Calculated properties

When tetragonal Sc$_{2}$HfLi in P4/mmm is calculated with PBEsol, the lowest ω$_{opt}$(Γ) (< 0 if imaginary) is 126.3 cm⁻¹.